First-principles data

tetragonal (P42/nmc) HfO2 with Na on 6.25% of the cation sites and compensating vacancies on 4.69% of the O sites, stress-free, one quasi-random Hf30Na2O61 cell by r2SCAN (remark: the same calculation in r2SCAN+rVV10 missed its lab check; the tetragonal cell is distorted, and is tetragonal only on average) -> mean static permittivity (at fixed strain) 27.9, lowest principal static permittivity (at fixed strain) 23.6, middle principal static permittivity (at fixed strain) 25.0, highest principal static permittivity (at fixed strain) 35.1
GeS<sub>2</sub> in non-crystalline form, one CH4 molecule by PBE0-D3(BJ) on r2SCAN+rVV10 geometries (remark: not checked against measurements; a learned potential made the glass) -> solution energy at the lowest site (from the free gas, negative if bound, median over 5 cells) -0.32 eV
TS-1 of Si-Si bond breaking by the OH⁻ anion in the silicon model cluster Si(SiH<sub>3</sub>)<sub>2</sub>(OH)-SiH<sub>3</sub> in aqueous solution, 4 further explicit waters, etchant at 1 mol/L, associative path; at this point: Si-O forms and H transfer by ωB97M-V/SMD//B3LYP-D4 -> Si-Si Wiberg bond order (bond to the leaving group) 0.96, intrinsic atomic orbital charge on the central Si 0.52 e, intrinsic atomic orbital charge on the leaving Si 0.36 e, Si-O Wiberg bond order (forming bond) 0.09
wurtzite GaN in P63mc, Pd on Ga's site, charge +1, spin 1, about C3v symmetry, nucleus: Ga with 4 N at 1.93 to 2.00 Å, 3.23 Å from the atom with the most spin, mean of 3 alike by DD-PBE0 on HSE06 geometries (remark: the isotropic part lacks core polarization) -> isotropic ⁶⁹Ga hyperfine coupling a 7.19 MHz, axial ⁶⁹Ga hyperfine coupling b (A∥ = a + 2b) 1.29 MHz
Si–Si bond cleavage by water in the Si cluster model Si(SiH<sub>3</sub>)(OH)<sub>2</sub>-SiH<sub>3</sub> in the aqueous phase, adduct-free direct route in pure H₂O, 4 explicit waters in addition to the reactants by PBE0-D3(BJ)/SMD//B3LYP-D4 (remark: this method missed its lab check) -> Gibbs energy of the reactant complex relative to the separated reactants (25 °C) 8.1 kJ/mol, Gibbs energy of the first transition state relative to the separated reactants (Si-O forms, Si-Si breaks and H transfer, 25 °C) 84.2 kJ/mol, Gibbs energy of the intermediate relative to the separated reactants (with the bond broken and a new group on the center, 25 °C) 66.4 kJ/mol, Gibbs energy of the product complex relative to the separated reactants (25 °C) -75.4 kJ/mol
monoclinic HfO2 in P21/c, In on Hf's site next to interstitial Li, charge -1, spin 1/2, about C1 symmetry, nucleus: Hf with 7 O at 2.08 to 2.24 Å, 3.23 Å from the atom with the most spin by PBEsol on HSE06 geometries (remark: hardly checked against measurements for such a metal; this charge is never the stable one; the orbital term is left out, and may be large; the isotropic part lacks core polarization) -> isotropic ¹⁷⁷Hf hyperfine coupling a -10.2 MHz, axial ¹⁷⁷Hf hyperfine coupling b (A∥ = a + 2b) 4.97 MHz
Rh (metallic rhodium) in No. 225, tensile axis ∥ [221], all other σ<sub>ij</sub> = 0 by r2SCAN -> transverse strain (along [1-10], at 1% tensile strain) -0.1 %, transverse strain (along [1-10], at 2.5% tensile strain) -0.3 %, transverse strain (along [1-10], at 5% tensile strain) -0.6 %, transverse strain (along [1-10], at 7.5% tensile strain) -0.9 %
β-Ga2O3 in C2/m, Ca on Ga's site next to a vacancy of O, on the O site with 3 Ga neighbours at a mean 1.91 Å and the Ga site with 6 O neighbours at a mean 2.00 Å, net spin 1 μB at charge 0 and 0 μB at charge -1, in a metastable form at charge -1 by HISS (remark: one charge is never the lowest (negative U); this method missed its lab check) -> transition level above valence band (0/-1) 3.99 eV, transition level below conduction band (0/-1) 1.40 eV